InAlP$_2$ in No. 115, aluminum-site beryllium by r2SCAN meta-GGA -> distance from the Be atom to its nearest neighbour, P (charge 0) 2.23 Å, displacement of the Be atom from the lattice site (charge 0) 0.01 Å
GaAl3P4 in P-43m, Be on Ga's site, an ordered alloy by r2SCAN meta-GGA -> distance from the Be atom to its nearest neighbour, P (charge -1) 2.23 Å, displacement of the Be atom from the lattice site (charge -1) 0.00 Å